Calculated properties

[r2SCAN] hexagonal La₂O₃, +3% [11-20] uniaxial strain: lowest optical phonon frequency at Γ (imaginary shown as negative) = 101.7 cm-1, orientationally averaged electronic relative permittivity ε_r,∞ = 4.451, long-wavelength refractive index n_∞ averaged over polarisation directions = 2.110 [measured: unstrained La2O3 (P-3m1): electronic permittivity 4 (from refractive index squared), refractive index 2]